First-principles data

Q: What does HSE06 give for the gallium-aluminum pair (GaSn–AlSn) in rutile SnO$_2$ (No. 136) (charge -1, spin 1/2, about Cs symmetry, nucleus: Sn with 6 O at 2.04 to 2.11 Å, 3.6 Å from the atom with the most spin) (remark: the isotropic part lacks core polarization)?
A: The isotropic ¹¹⁹Sn hyperfine coupling a is 13.7 MHz and the axial ¹¹⁹Sn hyperfine coupling b (A∥ = a + 2b) is -0.50 MHz.